First-principles data

crystal  space group  method  result
Cu3GaGe4La2  No. 115  r²SCAN  mean imaginary dielectric constant ε₂ due to interband transitions at wavelengths of 800 to 2500 nm 37
AsAtBa2  No. 166  r2SCAN+rVV10  magnitude of e²qQ/h at the As site 21.5 MHz; highest zero-field quadrupole resonance frequency of the As nuclei 10.7 MHz; principal EFG component V_zz at the At site 3.10 ×10²¹ V/m²; EFG asymmetry (At) 0.00